Within r2SCAN+rVV10, BaHgSe2 (space group No. 26) is found to have a net spin moment of 0.00 μ_B/atom.
Within DFT-r2SCAN, Ni3AlB (space group No. 221) is found to have a formation enthalpy of -0.30 eV/atom.
Within DFT-r2SCAN, Y3V2N6 (space group No. 139) is found to have an average volume per atom of 12.2 A^3/atom.
KUVO6 (space group Cmme) was studied in DFT-r2SCAN, where its net spin moment equals 0.00 μ_B/atom.